DFT results

crystal  symmetry  functional  result
CaMgTi2O6  C2/c  r²SCAN  electron effective mass at 11° from the c axis 1.7 m0; effective electron mass at 11° to the a* axis 5.7 m0
K2Mg2Nb4O13  C2/m  r²SCAN  effective electron mass in the b direction 0.87 m0
Na2CoSe2  Ibam  r²SCAN  m_e*[001] 3.7 m0; conduction-band effective mass along a 4.7 m0; effective electron mass in the b direction 32 m0
K(NH3)2Cl  C2/c  r2SCAN+rVV10  electron effective mass along a direction 16° from the reciprocal axis c* 0.44 m0; effective electron mass in the b direction 0.49 m0; electron effective mass at 16° from the a axis 0.51 m0
Ba2AuO2Br  R-3m  r2SCAN+rVV10  in-plane (ab) electron effective mass 0.50 m0; m_e*[001] 3.1 m0
Rb2BeO2  P21/c  r²SCAN  electron effective mass along a direction 16° from the reciprocal axis c* 0.40 m0; effective electron mass in the b direction 0.43 m0; electron effective mass at 16° from the a axis 0.45 m0
Mg7Mn5O12  P3m1  r2SCAN+U  in-plane (ab) electron effective mass 0.38 m0; m_e*[001] 7.6 m0
K2Pu2ZrSe6  C2/m  r2SCAN+rVV10  effective electron mass in the b direction 2.5 m0; conduction-band effective mass along a 5.6 m0